First-principles data

Compound & Space group & System & Method & Remark & Result \\
\hline
Ni₃₀Al₄₅O₂₅ (amorphous) & - & melt-quenched & LDA on PBEsol geometries & its elements have begun to separate, so it may depend on the cell's size; a learned potential made the glass & g(E_F) 0.30 states/(eV atom) \\
AlOs & No. 221 & unsupported (100) film with a thickness of 1.05 nm, made, 7 atomic layers, both faces Al-terminated & RPBE on rescaled r2SCAN geometries & - & Fermi-level DOS per atom 0.599 states/(eV atom) \\
HfSi₂ & No. 63 & unsupported (010) film with a thickness of 0.97 nm, made, 6 atomic layers, both faces Si-terminated and cut 2.10 Å above the next Hf layer & PBEsol + non-self-consistent spin-orbit coupling on rescaled r2SCAN geometries & - & Fermi-level DOS per atom 0.707 states/(eV atom) \\
Si₂V & No. 180 & unsupported (101̄1) film with a thickness of 0.41 nm, made, 9 atomic layers, both faces Si-terminated and cut 0.60 Å above the next Si layer & RPBE on rescaled r2SCAN geometries & - & Fermi-level DOS per atom 0.523 states/(eV atom) \\
AlPt & No. 198 & unsupported (100) film with a thickness of 1.22 nm, made, 10 atomic layers, both faces Al/Pt-terminated and cut 0.92 Å above the next Al/Pt layer, with 4.2 O atoms/nm² adsorbed in an ordered layer on the top face & PBEsol + non-self-consistent spin-orbit coupling on rescaled r2SCAN geometries & - & DOS(E_F) normalised by the number of atoms in the conductor 0.240 states/(eV atom) \\
AuAl2 & Fm-3m & free-standing 0.57 nm diameter [110] nanowire, 6 atoms per repeat, as Al4Au2 & PBEsol + non-self-consistent spin-orbit coupling on rescaled r2SCAN geometries & partly reconstructed from the ideal cut; run without spin, though it may be magnetic & Fermi-level DOS per atom 0.456 states/(eV atom) \\
W & No. 229 & random distribution of Hf on the W sublattice, 12.0 per 100 lattice sites & r2SCAN on PBEsol geometries & - & Fermi-level DOS per atom 0.37 states/(eV atom) \\
NbP & No. 109 & unsupported (100) film with a thickness of 0.67 nm, made, 4 atomic layers, with 2.6 Cl atoms/nm² adsorbed in an ordered layer on the top face & PBEsol on rescaled r2SCAN geometries & - & DOS(E_F) normalised by the number of atoms in the conductor 0.568 states/(eV atom) \\
ZrSi2 & Cmcm & free-standing 0.99 nm thick (010) film, 6 atomic layers, both faces Si-terminated and cut 2.14 Å above the next Zr layer & PBEsol + non-self-consistent spin-orbit coupling on rescaled r2SCAN geometries & - & Fermi-level DOS per atom 0.948 states/(eV atom) \\
amorphous Ni45Al30C25 & - & melt-quenched & PBEsol & some light atoms bonded to each other; not fully relaxed; a learned potential made the glass & g(E_F) 0.35 states/(eV atom) \\
Al₂Cu & No. 140 & random distribution of Si on the Al sublattice, 2.9 per 100 lattice sites, or 4% of the Al sites & PBEsol & - & Fermi-level DOS per atom 0.32 states/(eV atom) \\
CoSi₂ & No. 225 & random distribution of Sn on the Si sublattice, 5.8 per 100 lattice sites, or 9% of the Si sites & r2SCAN on PBEsol geometries & - & Fermi-level DOS per atom 0.32 states/(eV atom) \\
Ir & No. 225 & random distribution of F on the Ir sublattice, 2.9 per 100 lattice sites & PBEsol & many defects may have changed form on relaxing; not fully relaxed & Fermi-level DOS per atom 0.90 states/(eV atom) \\
NTi & No. 225 & random distribution of Mo on the Ti sublattice, 2.9 per 100 lattice sites, or 6% of the Ti sites & PBEsol & - & Fermi-level DOS per atom 0.40 states/(eV atom) \\
OsSi & No. 221 & unsupported (100) film with a thickness of 3.09 nm, made, 21 atomic layers, both faces Si-terminated & PBEsol + non-self-consistent spin-orbit coupling on rescaled r2SCAN geometries & functionals differ widely on its moments; run without spin, though it may be magnetic & Fermi-level DOS per atom 0.310 states/(eV atom) \\
Pt2Si & I4/mmm & free-standing 0.66 nm thick (101) film, 6 atomic layers, both faces Pt-terminated and cut 0.82 Å above the next Si layer & r²SCAN & - & Fermi-level DOS per atom 0.201 states/(eV atom) \\